Computed values

With r2SCAN's bands with HSE06+D3's correction to the gap (with spin-orbit coupling), we obtain for chalcopyrite CuGaTe2 (space group I-42d) (temperature: 300, carriers: holes, doping: 19) a calculated band gap with SOC of 1.40 eV. In the lab, it shows a band gap of 1.23 eV (chalcopyrite).